Within r2SCAN+U, Co3OF5 (space group P-1) is found to have an elastic constant (C24) of -32.0 GPa, an elastic constant (C25) of -10.9 GPa, an elastic constant (C26) of -27.2 GPa, an elastic constant (C34) of -1.9 GPa, an elastic constant (C35) of -3.7 GPa and an elastic constant (C36) of 16.6 GPa. Within r2SCAN, La2PdAl (space group P4/mmm) is found to have an elastic constant (C11) of 88.7 GPa, an elastic constant (C12) of 38.8 GPa, an elastic constant (C13) of 54.0 GPa, an elastic constant (C33) of 74.0 GPa, an elastic constant (C44) of 19.5 GPa and an elastic constant (C66) of 34.2 GPa. Sr4Bi2O9 (space group P2_1/c) was studied in r2SCAN, where its elastic constant (C46) equals -3.0 GPa. La6Ir2PtAu3 (space group C2/m) was studied in r2SCAN, where its elastic constant (C46) equals 10.7 GPa. K3LaTe2O9 (space group P6_3/mmc) was studied in r2SCAN, where its elastic constant (C11) equals 130 GPa, its elastic constant (C12) equals 52.9 GPa, its elastic constant (C13) equals 73.7 GPa, its elastic constant (C33) equals 163 GPa and its elastic constant (C44) equals 19.5 GPa. LaRhPtGa2 (space group P4/nmm) was studied in r2SCAN, where its elastic constant (C11) equals 181 GPa, its elastic constant (C12) equals 104 GPa, its elastic constant (C13) equals 103 GPa, its elastic constant (C33) equals 178 GPa, its elastic constant (C44) equals 35.1 GPa and its elastic constant (C66) equals 32.5 GPa. CuMnAsS4 (space group Imma) was studied in r2SCAN, where its elastic constant (C11) equals 138 GPa, its elastic constant (C12) equals 41.7 GPa, its elastic constant (C13) equals 65.4 GPa, its elastic constant (C22) equals 130 GPa, its elastic constant (C23) equals 60.8 GPa and its elastic constant (C33) equals 123 GPa. Within r2SCAN, Hf2Zr2Co2In5 (space group P2/m) is found to have an elastic constant (C46) of 2.0 GPa. manganese aluminum (MnAl) (space group Pmma) was studied in r2SCAN, where its elastic constant (C44) equals 70.7 GPa, its elastic constant (C55) equals 42.9 GPa and its elastic constant (C66) equals 110 GPa. Rb4SnO4 (space group P-1) was studied in r2SCAN, where its elastic constant (C44) equals 13.6 GPa, its elastic constant (C55) equals 14.2 GPa, its elastic constant (C66) equals 13.2 GPa, its elastic constant (C14) equals -2.6 GPa, its elastic constant (C15) equals 6.5 GPa and its elastic constant (C16) equals -1.6 GPa. Within r2SCAN, Cd2Si2As3P (space group C2) is found to have an elastic constant (C11) of 117 GPa, an elastic constant (C12) of 56.0 GPa, an elastic constant (C13) of 38.3 GPa, an elastic constant (C22) of 111 GPa, an elastic constant (C23) of 53.1 GPa and an elastic constant (C33) of 124 GPa. Within r2SCAN, Pd5Cu (space group C2/m) is found to have an elastic constant (C44) of 45.8 GPa, an elastic constant (C55) of 51.8 GPa, an elastic constant (C66) of 62.7 GPa, an elastic constant (C15) of 22.6 GPa, an elastic constant (C25) of -24.6 GPa and an elastic constant (C35) of 3.1 GPa.